bixbyite indium oxide, N interstitial (N$_{\mathrm{i}}$), total magnetic moment 0 μB for q = +3 and 1 μB for q = +2 | HISS (remark: this method missed its lab check) | transition level above valence band (+3/+2) 1.33 eV | transition level below conduction band (+3/+2) 2.21 eV
interstitial La atom in amorphous hydrogenated silicon carbonitride, a-SiCN:H, containing 39 at.% H, most stable site in each amorphous cell, cell-averaged | r²SCAN+rVV10 on r²SCAN geometries (remark: not checked against measurements; the glass is a bond-switching model) | transition level above valence band (+3/+1) 0.39 eV
2H-molybdenum ditelluride, Ni interstitial (Ni$_{\mathrm{i}}$) | G0W0@r²SCAN + r²SCAN+rVV10 relaxation energies (remark: a lower state may be missing; less sure for a partly filled d or f shell; not converged with the cell's size; not checked against measurements) | transition level above valence band (+1/0) 0.14 eV
monoclinic zirconia (#14), native Zr interstitial (Zr$_{\mathrm{i}}$), total spin moment of 0 μB in the 0 charge state and 1 μB in the -1 charge state, with a metastable structure in the 0 charge state | DD-r²SCAN | transition level above valence band (0/-1) 5.26 eV | transition level below conduction band (0/-1) 0.75 eV
gallium phosphide (GaP), Hf substituting for Ga (HfGa), total magnetic moment 1 μB for q = 0 and 2 μB for q = -1 | DD-r²SCAN | transition level above valence band (0/-1) 2.10 eV | transition level below conduction band (0/-1) 0.26 eV
beta-silicon nitride (#176), B–O complex (BSi–ON), N site with Si coordination number 3 and average bond distance 1.74 Å, supercell moment 1 μB for charge -1, 0 μB for charge -2, metastable atomic arrangement for charge -2 | HISS (remark: one charge is never the lowest (negative U); the pair isn't bound at some charges; this method missed its lab check) | transition level above valence band (-1/-2) 5.92 eV | transition level below conduction band (-1/-2) 0.70 eV
silicon (Si), Bi–Te complex (BiSi–TeSi), total magnetic moment 0 μB for q = +3 and 1 μB for q = +2 | HSE (remark: one charge is never the lowest (negative U); the pair isn't bound at some charges) | transition level above valence band (+3/+2) 0.15 eV | transition level below conduction band (+3/+2) 0.99 eV
ordered Mg$_{0.75}$Cd$_{0.25}$Te (#215), Gd substituting for Mg (GdMg), alloy with an ordered atomic arrangement | G0W0@r²SCAN + r²SCAN+rVV10 relaxation energies (remark: the carriers may be the host's own; spin-orbit coupling matters here, and is left out; the host's gap may be too narrow; not converged with the cell's size; not checked against measurements; 4f levels left out) | transition level above valence band (+1/-1) 2.83 eV
theta-alumina, Mg–Si complex (MgAl–SiAl), lowest formation energy configuration for each q | r²SCAN (remark: the pair may not be bound; one charge would lose its carrier to a band; not checked against measurements) | transition level above valence band (0/-2) 5.70 eV | pressure coefficient of the transition level's height above the valence band (0/-2) 23 meV/GPa | pressure coefficient of the transition level's depth below the conduction band (0/-2) 22 meV/GPa
ordered Sc$_{0.125}$Al$_{0.875}$N (#8), Ag interstitial (Ag$_{\mathrm{i}}$), alloy with an ordered atomic arrangement | r²SCAN with HSE06 band edges (remark: a lower state may be missing; less sure for a partly filled d or f shell; the carriers may be the host's own; a charge may not be stable; the host's gap may be too narrow) | transition level above valence band (+2/+1) 0.33 eV | transition level below conduction band (+2/+1) 5.02 eV
ordered AlSb$_{0.5}$As$_{0.5}$ (#115), Mn substituting for Al (MnAl), alloy with an ordered atomic arrangement | r²SCAN+rVV10 with HSE06 band edges (remark: spin-orbit coupling matters here, and is left out; less sure for a partly filled d or f shell; this method missed its lab check) | transition level above valence band (0/-1) 0.58 eV | transition level below conduction band (0/-1) 0.75 eV
ordered Mg$_{0.25}$Zn$_{0.75}$Se (#215), Ru substituting for Mg (RuMg), alloy with an ordered atomic arrangement | r²SCAN with HSE06 band edges (remark: less sure for a partly filled d or f shell; the host's gap may be too narrow) | transition level above valence band (+2/+1) 0.76 eV | transition level below conduction band (+2/+1) 1.88 eV | transition level above valence band (+1/0) 1.20 eV | transition level below conduction band (+1/0) 1.44 eV | transition level above valence band (0/-1) 2.00 eV | transition level below conduction band (0/-1) 0.64 eV